r2SCAN+rVV10 predicts that Rb₂ZrAs₂ [Ibam] has a first-neighbor distance r(Zr–As) of 2.61 Å and a first-neighbor distance r(Rb–As) of 3.46 Å.